Calculated properties

PBEsol run on PbCdNa2 (F-43m) (remark: without LO-TO splitting) finished: ω_max(Γ) = 171 1/cm
EAM (force field) run on CoFe2 (P-3m1), ε_biax = +3% in the (0001) plane (remark: without LO-TO splitting) finished: ω_max(Γ) = 315 1/cm
PBEsol run on GaCuPdMg (F-43m) (remark: without LO-TO splitting) finished: ω_max(Γ) = 287 1/cm
MACE-MPA-0 (machine-learned potential) run on Ti2ZrHf3N6 (P-6m2) (remark: without LO-TO splitting) finished: ω_max(Γ) = 591 1/cm
LDA run on SrPbS2 (R-3m) (remark: without LO-TO splitting) finished: ω_max(Γ) = 249 1/cm
MACE-MPA-0 (machine-learned potential) run on MnCr2Zr (F-43m) (remark: without LO-TO splitting) finished: ω_max(Γ) = 209 1/cm
PBEsol run on CuSrPF (P4/nmm) (remark: without LO-TO splitting) finished: ω_max(Γ) = 310 1/cm
r2SCAN+rVV10 run on SnCuGe2O6 (R3) (remark: without LO-TO splitting) finished: ω_max(Γ) = 642 1/cm